First-principles data

the intermetallic TiAu2 (101) surface in I4/mmm, tetragonal (9.5 Å thick film) was studied in GGA-PBEsol, where its work function equals 5.08 eV.